First-principles data

Formula & Space group & Method & Result \\
\hline
SnBaGe$_3$O$_9$ & P-6c2, #188 & r2SCAN meta-GGA & shear modulus 42.1 GPa; E 111 GPa; Poisson's ratio 0.32; volumetric mass density 4.79 g cm⁻³; inverse volume compressibility 102 GPa; elastic anisotropy (universal index) 0.05 \\
V$_{16}$Bi$_3$O$_{32}$ & P1, #1 & r2SCAN+U & net magnetization 0.45 μ_B/atom \\
TiMn$_3$MgO$_8$ & C2/m, #12 & r2SCAN+U & conduction-band effective mass 3.00 m_e \\
Ni$_4$LaB & P6/mmm, #191 & r2SCAN meta-GGA & per-atom electron population of the occupied B(2p) states 2.7; B 2p-band center vs. E$_F$ (occupied states) -4.34 eV \\
ZnCa$_2$PN & P2$_1$/m, #11 & r2SCAN meta-GGA & second-order elastic constant C$_{46}$ 7.0 GPa \\
VSn$_2$Sr$_3$O$_9$ & C2/m, #12 & r2SCAN+U & per-atom electron population of the occupied Sn(5s) states 0.6; tin 5s band centre (filled states only, valence band top at zero) -7.93 eV; per-atom electron population of the occupied Sn(5p) states 0.9; tin 5p band centre (filled states only, valence band top at zero) -5.19 eV; per-atom electron population of the occupied V(3d) states 2.9; vanadium 3d band centre (filled states only, valence band top at zero) -3.57 eV \\
C8H24F6N2Tc & R-3 & r2SCAN+rVV10 & valence-band separation E$_{v1}$ − E$_{v2}$ within the VBM spin channel 0.00 eV; energy separation between the spin-up and spin-down valence-band maxima 2.74 eV \\
Sc3Pd4Si4 & Immm & r2SCAN meta-GGA & 400–700 nm absorption cross section per volume of a sphere in water in the small-particle limit 14 μm²/μm³; 700–1350 nm absorption cross section per volume of a sphere in water in the small-particle limit 4.6 μm²/μm³ \\
Pd$_2$Rh$_3$Nb$_3$ & Pmmm, #47 & r2SCAN meta-GGA & L* (CIELAB colour) 85; a* coordinate in CIELAB color space 0.00; CIELAB b* (+ yellow, − blue) 4; CIELAB chroma 4 \\
Nb$_2$CoCaN$_4$ & Cmcm, #63 & r2SCAN meta-GGA & electric field gradient V$_{zz}$ at Ca 2.66 ×10²¹ V/m²; EFG asymmetry parameter η at the Ca site 0.19; absolute value of the nuclear quadrupole coupling constant of calcium 2.62 MHz; highest nuclear quadrupole resonance frequency of calcium 0.560 MHz; electric field gradient V$_{zz}$ at Co 4.36 ×10²¹ V/m²; EFG asymmetry parameter η at the Co site 0.32 \\
Na2BaHgF8 & P2/m & r2SCAN meta-GGA & m*$_{DOS}$ (electrons) 12 m_e; effective conduction band density of states (300 K) 1e+21 cm^-3; gap to the next-higher conduction band in the same spin channel 0.20 eV; hole effective mass 3.2 m_e; valence band DOS mass 8.0 m_e; effective density of states at the valence band edge at 300 K 5.7e+20 cm^-3 \\
PdFr$_2$H$_4$ & P4$_2$/mnm, #136 & r2SCAN+rVV10 & per-atom electron population of the occupied Pd(4d) states 9.3; palladium 4d band centre (filled states only, valence band top at zero) -1.18 eV; per-atom electron population of the occupied H(1s) states 1.3; hydrogen 1s band centre (filled states only, valence band top at zero) -1.68 eV \\
Ti$_3$Fe$_5$O$_{12}$ & P1, #1 & r2SCAN+U & net magnetization 0.35 μ_B/atom \\
MoBi$_2$O$_6$ & P4$_2$/mnm, #136 & r2SCAN meta-GGA & m*$_{DOS}$ (electrons) 1.2 m_e; effective conduction band density of states (300 K) 3.1e+19 cm^-3; energy difference between the first and second conduction bands 0.00 eV; hole effective mass 0.41 m_e; valence band DOS mass 0.63 m_e; effective density of states at the valence band edge at 300 K 1.2e+19 cm^-3 \\
In$_3$Rh$_2$NiMg$_3$ & P-62m, #189 & r2SCAN meta-GGA & bulk modulus 99 GPa \\
CuNiBaAs$_2$ & I-4m2, #119 & r2SCAN meta-GGA & reflectivity for light of wavelength 450 nm 28 %; reflectivity for light of wavelength 550 nm 27 %; reflectivity for light of wavelength 633 nm 37 %; reflectivity for light of wavelength 650 nm 37 % \\